Calculated properties

| crystal | system | theory | remark | core-level Mo 3d5/2 binding energy (from the Fermi level, calibrated to one measured line) [eV] | core-level Mo 3d5/2 binding-energy shift (relative to the substrate's own line) [eV] | initial-state part of the Mo 3d5/2 shift (relative to the substrate's own line) [eV] | final-state (screening) part of the Mo 3d5/2 shift (relative to the substrate's own line) [eV] |
|---|---|---|---|---|---|---|---|
| adsorbate-free Mo(110) | surface Mo atom (bonded to 10 Mo, and to Al of the adsorbate; level with the adsorbate-free surface's top heavy atom; one of 2 alike) beside reacted AlCl3 (split into AlCl (on Mo) and 2 × Cl (on Mo)), coverage 0.89 per nm² | r²SCAN ΔSCF on r²SCAN+rVV10 geometries | its lab check passed, but had no case like this; other products may be lower | 227.53 | -0.36 | -0.32 | -0.04 |